Computed values

Crystal & Space group & Method & Density of states within about 0.4 eV of the Fermi level [states/eV per atom] & Spin polarisation near the Fermi level [%] & Largest spin moment on one atom [μB] \\
\hline
TiMnAlGa & No. 139 & DFT-r2SCAN & 0.632 & -20.34 & 3.421 \\